Simulation summary

DFT-r2SCAN gives MgAg14Au (Amm2) an electrons per atom (filled shells, Ag 4d) of 9.9, a band centre from the Fermi level (filled shells, Ag 4d) of -4.84 eV, an electrons per atom (filled shells, Au 5d) of 9.8 and a band centre from the Fermi level (filled shells, Au 5d) of -4.57 eV. r2SCAN+rVV10 predicts that Ag4HgCl7 (P-1) has an electrons per atom (filled shells, Ag 4d) of 9.8, a band centre from the Fermi level (filled shells, Ag 4d) of -2.42 eV, an electrons per atom (filled shells, Hg 5d) of 9.9, a band centre from the Fermi level (filled shells, Hg 5d) of -6.16 eV, an electrons per atom (filled shells, Cl 3p) of 5.5 and a band centre from the Fermi level (filled shells, Cl 3p) of -2.95 eV. r2SCAN+U gives AgPbPuO5 (C2/c) an electrons per atom (filled shells, Ag 4d) of 9.7, a band centre from the valence band top (filled shells, Ag 4d) of -2.08 eV, an electrons per atom (filled shells, Pb 6s) of 1.8, a band centre from the valence band top (filled shells, Pb 6s) of -5.62 eV, an electrons per atom (filled shells, Pb 6p) of 0.8 and a band centre from the valence band top (filled shells, Pb 6p) of -3.25 eV. r2SCAN+rVV10 predicts that KTlTe5 (Cm) has an electrons per atom (filled shells, K 3p) of 6.0, a band centre from the Fermi level (filled shells, K 3p) of -14.46 eV, an electrons per atom (filled shells, Tl 6s) of 1.9, a band centre from the Fermi level (filled shells, Tl 6s) of -5.38 eV, an electrons per atom (filled shells, Tl 6p) of 1.1 and an electrons per atom (filled shells, Te 5s) of 1.9. r2SCAN+rVV10 gives Ca4BiSbN (I4mm) an electrons per atom (filled shells, Sb 5p) of 4.8, a band centre from the Fermi level (filled shells, Sb 5p) of -1.03 eV, an electrons per atom (filled shells, N 2p) of 4.8 and a band centre from the Fermi level (filled shells, N 2p) of -1.22 eV. r2SCAN+rVV10 predicts that HoPo (Fm-3m) has an electrons per atom (filled shells, Ho 5d) of 2.3, a band centre from the Fermi level (filled shells, Ho 5d) of -3.27 eV, an electrons per atom (filled shells, Po 6p) of 4.4 and a band centre from the Fermi level (filled shells, Po 6p) of -4.64 eV. DFT-r2SCAN gives Hf6GeAs3P2 (C2/m) an electrons per atom (filled shells, Hf 5d) of 3.1, a band centre from the Fermi level (filled shells, Hf 5d) of -3.67 eV, an electrons per atom (filled shells, Ge 4s) of 1.3, a band centre from the Fermi level (filled shells, Ge 4s) of -9.54 eV, an electrons per atom (filled shells, Ge 4p) of 3.1 and a band centre from the Fermi level (filled shells, Ge 4p) of -3.17 eV. r2SCAN+rVV10 gives SrCI (C2/m) an electrons per atom (filled shells, C 2p) of 3.3, an electrons per atom (filled shells, I 5p) of 5.7 and a band centre from the valence band top (filled shells, I 5p) of -0.91 eV.